Simulation summary

formula  symmetry  system  observed  method  remark  result
Cd<sub>2</sub>MgTe<sub>4</sub>Zn  Pm, No. 6  pressure: 6 GPa  -  r2SCAN meta-GGA  -  calculated E<sub>g</sub> (direct) 1.813 eV
Co<sub>2</sub>Pt<sub>2</sub>RuSi<sub>10</sub>  I4mm, No. 107  pressure: 12 GPa  -  DFT (PBEsol)  -  D(E) averaged from about 0.4 eV below to about 0.4 eV above E<sub>F</sub> 0.273 states/eV per atom
AlNiY  P-62m, No. 189  -  -  PET-OMat-S (machine-learned potential)  -  ΔE<sub>f</sub> -0.6 eV atom⁻¹
NaNbO<sub>6</sub>Sb<sub>2</sub>  P4mm, No. 99  pressure: 4 GPa  -  PBE+D3(BJ)  -  unit-cell edge length a 3.814 angstrom; lattice parameter c 9.472 angstrom; density ρ 5.487 g/cm3; mean nearest-neighbour (NN) spacing 2.071 angstrom; longest center-to-vertex distance in the Sb coordination polyhedron 2.243 angstrom; (V − V<sub>0</sub>)/V<sub>0</sub> -4.393 %
HfMoN<sub>2</sub>  P-6m2, No. 187  -  -  PET-OMAD-S (machine-learned potential)  -  G<sub>Hill</sub> 123.0 GPa; Young's modulus (Voigt–Reuss–Hill average) 322.4 GPa; elastic stiffness c11 435.6 GPa; elastic stiffness c12 195.3 GPa; elastic stiffness c13 211.1 GPa; elastic stiffness c33 456.2 GPa
IrPt3Si4  I4mm  -  -  DFT (PBE)  -  D(E) averaged from about 0.2 eV below to about 0.2 eV above E<sub>F</sub> 0.160 states/eV per atom
TiB (titanium monoboride)  P4/mmm, No. 123  -  TiB (Pnma): density 4.56 g/cm³  DFT (PBEsol)  -  density ρ 4.710 g/cm3; mean nearest-neighbour (NN) spacing 2.406 angstrom; unit-cell edge length a 2.545 angstrom; lattice parameter c 3.195 angstrom; average of the 6 shortest interatomic distances from the B site 2.406 angstrom
Co<sub>2</sub>MnPb<sub>2</sub>Ru  P-3m1, No. 164  +1.5% [1-100] uniaxial strain, lateral dimensions fixed  -  DFT (PBE)  -  mean nearest-neighbour (NN) spacing 2.686 angstrom; smallest first-neighbour distance of lead 2.645 angstrom; longest center-to-vertex distance in the Pb coordination polyhedron 3.078 angstrom
AgSb<sub>3</sub>  Pm-3m, No. 221  -  -  DFT-LDA  doubtful  mean magnitude of the group velocity on the Fermi surface 6.963 10⁵ m/s
Ag6TeSe5  P3m1  +1.5% uniaxial strain along [0001]  -  DFT (PBEsol)  -  atomic volume 25 A^3/atom
cubic CaO<sub>3</sub>V  Pm-3m, No. 221  pressure: 12 GPa  -  r2SCAN meta-GGA  doubtful  magnetization M 0.1 μ_B/atom
Ga<sub>4</sub>InN<sub>6</sub>Y  P3m1, No. 156  -  -  DFT (PBEsol)  -  atomic volume 13 A^3/atom